DFT results

PBEsol predicts that Al on V's site paired with one V vacancy in Al3V (I4/mmm) (D022 structure) (remark: not checked against measurements; uses lower magnetic states in which it wasn't relaxed) has a binding energy (positive if they attract) (V vacancy and Al on V's site) of 0.08 eV.

LDA predicts that Ge-doped t-ZrO₂ (P42/nmc) with 3.12% cation substitution and 1.56% of O sites vacant, the vacancies left uncompensated (zero external stress, random alloy modelled by one Zr₃₁GeO₆₃ SQS) (remark: not checked against measurements) has a mean optical permittivity of 5.67.

r²SCAN predicts that an In atom (with a share of the trapped electrons; neighbours O at 2.12, 2.23, 2.38 and 2.51 Å; nearest metal Zn at 2.80 Å; 2.46 Å from the defect) at interstitial H (charge -1; as a hydroxyl; nearest metals Ga at 2.4 Å, In at 2.5 Å, Zn at 2.6 Å, In at 2.7 Å and Zn at 2.7 Å) in amorphous InGaZnO₄ generated with a cooling rate of 270 K/ps (remark: such values missed their lab check, which had only other elements; a learned potential made the glass; it may ionize in a larger cell; metals trap two of the electrons, and in HSE06 such forms are almost never as stable as charge +1; includes a lasting rearrangement of the glass) has a quadrupole coupling C_Q of ¹¹⁵In of -326 MHz and a field-gradient asymmetry η of 0.39.

r²SCAN predicts that interstitial Fe in diamond cubic Si (Fd-3m) (charge +1, 3 unpaired electrons) (remark: rough, as its electronic state depends on the k-points) has an on-site force constant of Fe (softest direction) of 4.2 eV/Å², an on-site force constant of Fe (intermediate direction) of 4.2 eV/Å² and an on-site force constant of Fe (stiffest direction) of 7.8 eV/Å².

optB88-vdW//r2SCAN+rVV10 predicts that the reaction tBuCOOH → O2CtBu* + H* (by O-H scission, opening one of the surface's Si-O bonds; tBuCOOH = pivalic acid) on amorphous SiO2 with 4.1 OH per nm² (1.45 nm² cell) (remark: r2SCAN+rVV10 missed its lab check on barriers; one patch of a glass that a learned potential made; the slab has a lower form) has an activation barrier (from the adsorbed state) of 1.46 eV and a transition-state energy (relative to the separated reactants) of -0.02 eV.

PBEsol on r2SCAN+rVV10 geometries gives nitrogen-doped TiO₂ (anatase) with oxygen vacancies (O sites per 16 f.u.: 2 substituted, 1 empty) (zero-stress geometry in Pm, lowest-energy atomic arrangement found, directions of the perfect anatase cell, taking a ≤ b) (remark: this method missed its lab check) an optical permittivity along a of 6.66, an optical permittivity along b of 6.71 and an optical permittivity along c of 6.35.

ωB97X-D3(BJ) gives gaseous Rh(O2CH)2⁺ (singlet, cation of: bis(formato)rhodium) (remark: a ground state's spin is unsure) a Hirshfeld charge on the Rh atom of 0.87 e and a Hirshfeld charge on each formato ligand of 0.06 e.

ωB97M-V//ωB97X-D3(BJ) gives the gas-phase dissociative ionization e⁻ + IrMeCl3 → IrCl3 + CH3⁺ + 2 e⁻ (remark: not checked against measurements) a thermochemical threshold energy at 0 K of 11.97 eV.

scalar-relativistic r2SCAN predicts that an isolated H⁰–Y⁰ atom pair (lowest-lying state found, rV(r)/(Z_1Z_2) in atomic units) (remark: not checked against measurements) has a screening function (0.6 Å apart) of 0.0698, a screening function (0.7 Å apart) of 0.0492, a screening function (0.8 Å apart) of 0.0347, a screening function (0.9 Å apart) of 0.0243, a screening function (1 Å apart) of 0.0166 and a screening function (1.1 Å apart) of 0.0105.

RPBE gives an N DB with two Si back bonds near the Si₃N₄/Al₀.₂₅Ga₀.₇₅N interfaces on the polar faces (5.5 Å into the amorphous Si3N4 from interface 1, the metal face, (0001), of Al0.25Ga0.75N against Si3N4, total charge 0, reaction: N• + H2 → N-H + H) (remark: one path at one site in one model; the released atom ends up bonded, not free; the start is hardly a minimum; not checked against measurements) an energy of the initial state relative to the neutral dangling bond alone and H2 in the gas of 1.48 eV.

scalar-relativistic r2SCAN gives an isolated pair of neutral Rb and Mo atoms (lowest electronic state found, the interaction energy over the bare nuclei's repulsion) (remark: not checked against measurements) a screening function (1.4 Å apart) of 0.00242, a screening function (1.5 Å apart) of 0.00176, a screening function (1.6 Å apart) of 0.00129, a screening function (1.8 Å apart) of 0.000692, a screening function (2 Å apart) of 0.000383 and a screening function (2.2 Å apart) of 0.000213.

rev-vdW-DF2 gives Ru substituting for one W atom at a depth of 4.6 Å in W(100) (remark: this method missed its lab check on pure metals) a substitution energy (Ru taken from solid Ru, W returned to solid W) of 0.56 eV.

HSE06 predicts that lithium replacing silicon (LiSi) in tetragonal ordered Ge₀.₂₅Si₀.₇₅ (P4̄m2) (chemically ordered alloy, 2g lattice site, coordination shell of 2 Si and 2 Ge with mean radius 2.38 Å) (remark: a charge may not be stable; this method missed its lab check on levels) has an emission width at 300 K (hole capture at charge -1) of 0.25 eV.

scalar-relativistic LDA gives an isolated Cu⁰–Nb⁰ atom pair (lowest potential curve found, separated-atom asymptote set to zero) (remark: not checked against measurements) an interaction energy (0.3 Å apart) of 7658.4 eV, an interaction energy (0.35 Å apart) of 5136.3 eV, an interaction energy (0.4 Å apart) of 3571.4 eV, an interaction energy (0.45 Å apart) of 2538.8 eV, an interaction energy (0.5 Å apart) of 1857.6 eV and an interaction energy (0.6 Å apart) of 1020.4 eV.

r2SCAN+rVV10 gives a Pca2_1 ZrO₂ (001) slab in vacuum (2 cation layers) (polar axis along c, uptake of 2 H₂O per face per 27 Å² cell, face polarity as cut) (remark: not checked against measurements) an energy of the crystal that it was cut from relative to the bulk monoclinic (P21/c) phase of 34.8 meV per cation.

PBEsol gives the solute Mo on the (111) surface of Cu (Fm-3m) (unreconstructed, with the A step (close-packed, with a square microfacet), on the vicinal (557) surface with terraces 12.4 Å wide, one Mo per 7.6 Å of step, with Mo attached to the step as an adatom) a magnetic moment of Mo of 2.8 μB.

r2SCAN+rVV10 predicts that a surface Co atom (bonded to 9 Co, and to C of the adsorbate; 0.1 Å above the adsorbate-free surface's top heavy atom; one of 2 alike) beside reacted CoCp2 (split into C10H8Co (on Co) and 2 × H (on Co)) on Co(0001) (clean surface) (surface coverage 1.19 nm⁻²) (remark: other products may be lower) has a shortest bond length Co-Co of 2.43 Å, a longest bond length Co-Co of 2.49 Å and a bond length Co-C (to the adsorbate) of 1.95 Å.

RPBE//rev-vdW-DF2 predicts that the reaction Ru(cyclo[C(CH(CH3)2)CHCHC(CH2)CHCH])(tmm)* → Ru(tmm)* + cyclo[C(CH(CH3)2)CHCHC(CH2)CHCH]* on Ru(0001) (tmm: trimethylenemethane) (remark: close to its periodic image, so may depend on the cell's size; the barrier may be too low, as DFT didn't follow the whole path) has an activation barrier from the adsorbed reactant of 0.66 eV.

RPBE//rev-vdW-DF2 gives the elementary step CH₃NH₂* → CH₂NH₂* + H* at the Co/Si-terminated (100) surface of CoSi an activation barrier from the adsorbed reactant of 1.23 eV and an energy of the transition state relative to the gas-phase reactant of 0.41 eV.

r2SCAN ΔSCF on r2SCAN+rVV10 geometries gives an N atom (bonded to O and Co, and to Si and Ni of the surface) of intact adsorbed Co(CO)3(NO) on bare Pnma-NiSi(010) (shortest cell edge along b) (surface coverage 0.89 nm⁻²) (remark: its lab check passed, but had no case like this; the thin slab distorts; the surface is metastable, as it has a lower form; partly dissociated, with a bond stretched by over 18%; a bond of the surface opens) a core-level N 1s binding energy (from the Fermi level, calibrated to one measured line) of 398.58 eV.

ωB97X-D3(BJ) gives gaseous CoCp(OH2)⁺ (quartet, cation of: aqua(cyclopentadienyl)cobalt) a shortest Co-C distance (center to ligand) of 2.110 Å, a longest Co-C distance (center to ligand) of 2.227 Å, a Co-O distance of 1.993 Å and a Cp-Co-O angle of 148 degrees.

PBE0-D3(BJ) on r2SCAN+rVV10 geometries predicts that the reaction Si-O + HF → Si-F + H-O of one molecule with one Si-O bond in amorphous MgSiO3 (lowest found in a search over such bonds) (remark: the same calculation in r2SCAN+rVV10 missed its lab check on reaction energies; a learned potential made the glass; the search is unsure in glasses with a metal) has a reaction energy (from the free gas and the empty glass, negative if favourable) of -1.05 eV.

LDA gives Si-alloyed polar Pca2₁ HfO₂ with Si on 6.25% of cation sites ((111)-oriented film at +2% biaxial strain, single Hf₃₀Si₂O₆₄ special quasirandom structure) (remark: not checked against measurements) a mean static permittivity (at fixed strain) of 26.4, a static permittivity normal to the film (at fixed strain) of 26.0, a mean optical permittivity of 5.05, a static permittivity along the long axis a (at fixed strain) of 19.7, a static permittivity along b (at fixed strain) of 29.8 and a static permittivity along the polar axis c (at fixed strain) of 29.9.

PBE0-D3(BJ) predicts that gaseous [AlMe2Et]2 has a shortest Al-C distance (centre to ligand) of 1.959 Å, a longest Al-C distance (centre to ligand) of 2.135 Å, an intrinsic atomic orbital charge on the central Al of 1.06 e, a Bader charge on the central Al of 2.34 e and a distance between the two central atoms of 2.582 Å.